Crystal; Symmetry; Theory; Density [g/cm³]; Energy above competing phases [meV/atom]; Cohesive energy [eV/atom]; experiment
calcite CaCO3; R-3c; r2SCAN; 2.71; -223; 6.08; density = 2.7 g/cm³ (calcite), cohesive energy = 2850 kJ/mol (standard enthalpy of atomisation)